Computed values

Be2Zn3S3Se2 (R3m) by WC -> mh* (harmonic average over directions) 0.461 m_0
Mg2Pt (P6222) by SevenNet-l3i5 (machine-learned potential) -> elastic stiffness c44 13.70 GPa, Hill-averaged Poisson ratio 0.380, longitudinal wave velocity of the polycrystalline aggregate 3.841 km/s, aggregate shear-wave velocity VS 1.689 km/s, Debye temperature from elastic constants 212.3 K
GeSi3 (P3m1), -3% biaxial strain in the (0001) plane by GFN1-xTB (tight binding) (remark: doubtful: the gap is so narrow that the bands may be inverted) -> mh* (harmonic average over directions) 0.332 m_0
Ba2GaTaO6 (P4/mmm) by TPSS -> formation enthalpy -2.8 eV per atom
GaGe3 (Fm-3m) by DFT (r2SCAN) -> volume per atom 18 Å³ per atom
Mg2ZnO3 (Immm), +2% biaxial strain in (010), no Poisson relaxation by DFT (PBE) -> static εr 19
As2ScSbSe2Te4, 2D sheet by DFT (PBE) -> calculated lowest direct bandgap 0.651 eV
GaAl4As5 (R3m), uniaxial [0001] strain of +1.2% by GFN1-xTB (tight binding) -> strain energy 0.955 meV atom⁻¹, σ (uniaxial, tension positive) 1.146 GPa